Simulation summary

Ag2HgSiS4 (space group I-42m) | r²SCAN | calculated widest gap near the Fermi level: 0.806 eV | calculated gap between filled and empty levels: 0.806 eV
rock-salt SrO (space group Fm-3m) | B3PW91 | calculated widest gap near the Fermi level: 5.083 eV | calculated gap between filled and empty levels: 5.083 eV [experiment: band gap 6.0 eV]
Cs2ThCl6 (space group P-3m1, no. 164), neutral vacancy on the Cl sublattice, supercell of 27 atoms | HSE06 | calculated widest gap near the Fermi level: 4.852 eV | calculated gap between filled and empty levels: 1.419 eV | net spin moment of the cell: 1 μB | largest spin moment on one atom: 0.347 μB
B8N3P4As (space group Pmm2, no. 25), neutral vacancy on the B sublattice (site 2 of 6), supercell of 64 atoms | HSE06 | calculated widest gap near the Fermi level: 0.853 eV | calculated gap between filled and empty levels: 0.000 eV
CaSO4 (space group I41/a), Ag substituting for Ca, 1 in 8 | PBEsol | calculated widest gap near the Fermi level: 4.642 eV | calculated gap between filled and empty levels: 0.000 eV
BeSe (space group P-3m1, no. 164) | DD-r2SCANH | calculated widest gap near the Fermi level: 4.514 eV | calculated gap between filled and empty levels: 4.514 eV [experiment: BeSe (F-43m): band gap 4.2 eV]
La3NbO7 (space group Pnma), Y substituting for La (6-fold site), 1 in 12 | rev-vdW-DF2 | calculated widest gap near the Fermi level: 2.921 eV | calculated gap between filled and empty levels: 2.921 eV [experiment: undoped La3NbO7 (phase not stated): band gap 3.9 eV (powder)]
Al2B3P4As (space group R3m, no. 160), Ge substituting for P (next to 3 B), on 1 of 16 sublattice sites | HSE06 | calculated widest gap near the Fermi level: 1.058 eV | calculated gap between filled and empty levels: 0.000 eV
FeSO4 (space group Pnma, no. 62) | r²SCAN | calculated widest gap near the Fermi level: 1.077 eV | calculated gap between filled and empty levels: 1.077 eV
LaOH (space group R-3m, no. 166) | HSE06 | calculated widest gap near the Fermi level: 4.145 eV | calculated gap between filled and empty levels: 4.145 eV
WSi2O6 (space group C2/c, no. 15), Mo substituting for W, on 1 of 4 sublattice sites | B1WC | calculated widest gap near the Fermi level: 1.787 eV | calculated gap between filled and empty levels: 1.290 eV
Zn2Si2P3As (space group C2, no. 5) | r2SCAN0 | calculated widest gap near the Fermi level: 2.706 eV | calculated gap between filled and empty levels: 2.706 eV